Within HSE12s+SOC, Cu2HgSiS3Se (0 1 0) (space group Cm, no. 8) (3.9 Å film) is found to have an E_vac − E_VBM of 6.4 eV.

FrCuO (1 0 0) (space group Cmcm, no. 63) (9.1 Å film) was studied in PBEsol, where its electron affinity equals 1.9 eV.